{"compound": "alpha-FeSO4", "experimental value": "density 3.65 g/cm³ (α, CrVO4 type, powder, X-ray density)", "method": "PBE", "lattice constant a [Å]": 5.309, "lattice constant b [Å]": 8.127, "lattice constant c [Å]": 6.741, "density [g/cm³]": 3.469, "mean distance to the nearest neighbour [Å]": 1.582, "shortest distance from O to its first shell of neighbours [Å]": 1.483}
{"compound": "TiSi2O6", "space_group": "C2", "method": "r2SCAN", "volume [Å³ per atom]": 14.3}
{"compound": "TiSiO4", "space_group": "P63mc, No. 186", "system": "(0001) plane strained biaxially by -0.5%", "method": "PBE", "energy relative to the unstrained cell [meV/atom]": 0.470, "mean in-plane stress, positive in tension [GPa]": -0.706}
{"compound": "Ag6InSn", "space_group": "P4/mmm, No. 123", "system": "(100) plane strained biaxially by +2%", "method": "PBE", "energy relative to the unstrained cell [meV/atom]": 1.567, "mean in-plane stress, positive in tension [GPa]": 0.824}
{"compound": "GaSb", "space_group": "I-4m2, No. 119", "system": "at 1 GPa", "method": "PBEsol", "volume [Å³ per atom]": 22.4}
{"compound": "Ba2Sr2Mn3F14", "space_group": "P-62m, No. 189", "method": "PBE+U", "energy of formation [eV per atom]": -3.65}
{"compound": "Ga2S2Te", "space_group": "I41md, No. 109", "system": "(001) plane strained biaxially by -2.4%", "method": "MACE-MPA-0+D3(BJ) (machine-learned potential)", "energy relative to the unstrained cell [meV/atom]": 6.703, "mean in-plane stress, positive in tension [GPa]": -1.806}
{"compound": "GeSi2", "space_group": "C2/m, No. 12", "system": "(001) plane strained biaxially by +1.5%", "method": "PW91", "volume [Å³ per atom]": 22.3}